According to hybrid DFT (HSE06), arsenopyrite-type iridium dinitride (-1.2% (010) biaxial strain) (remark: without LO-TO splitting) has a highest zone-center phonon frequency of 1008 cm-1.

According to DFT (r2SCAN), MgLi2SnSSe3 (Cm) (remark: without LO-TO splitting) has a highest zone-center phonon frequency of 364 cm-1.

At the hybrid DFT (HSE06) level, InGa4Sb5 (I-4m2) (remark: without LO-TO splitting) shows a highest zone-center phonon frequency of 226 cm-1.

According to DFT (PBEsol), TlRbO (No. 160) (remark: without LO-TO splitting) has a highest zone-center phonon frequency of 337 cm-1.